Calculated properties

crystal; case; functional; remark; non-dissociative adsorption energy (negative if bound) [eV]
TiN(111), with a full layer of NH in the places of the next N; bis(cyclopentadienyl)ruthenium adsorbed, 0.93 nm² cell; r2SCAN+rVV10; not checked against measurements; -0.65